Computed values

I-42d MgGeP2(101) on I-42d AgGaS2(101), fit 3 by HSE06 (remark: this method missed its lab check) -> valence offset (film less substrate) -0.11 eV, conduction offset (film less substrate) -0.30 eV
cubic CdSe(110)/InGaAs2(100) [zincblende (110)] stack by r2SCAN+rVV10 (remark: not checked against measurements) -> valence offset (film less substrate) -0.84 eV, conduction offset (film less substrate) -0.16 eV
SiO2(001) (P41212)/YAlO3(100) stack by r2SCAN+rVV10 with HSE06 band edges -> valence offset (film less substrate) -1.11 eV, conduction offset (film less substrate) -0.91 eV
GaSb(100)/cubic CuI(100) stack, coincidence cell 2 by r2SCAN+rVV10 with dielectric-dependent hybrid r2SCAN band edges (remark: not checked against measurements) -> valence offset (film less substrate) 0.59 eV, conduction offset (film less substrate) -1.77 eV
Mg2Ge(111)/NdS2(011) stack by r2SCAN+rVV10 with HSE06 band edges (remark: 4f levels left out) -> valence offset (film less substrate) 1.13 eV, conduction offset (film less substrate) 0.54 eV
SrTa2O6(100)/MgSe(100) stack by r2SCAN+rVV10 with HSE06 band edges -> valence offset (film less substrate) -3.64 eV, conduction offset (film less substrate) -1.37 eV
ScAl3N4(010) [wurtzite (11-20)]/rhombohedral MoS2(0001) stack by r2SCAN+rVV10 with HSE06 band edges -> valence offset (film less substrate) -0.60 eV, conduction offset (film less substrate) 3.03 eV
InTaO4(010)/AlF3(01-12) stack by r2SCAN+rVV10 with HSE06 band edges -> valence offset (film less substrate) 5.64 eV, conduction offset (film less substrate) 0.25 eV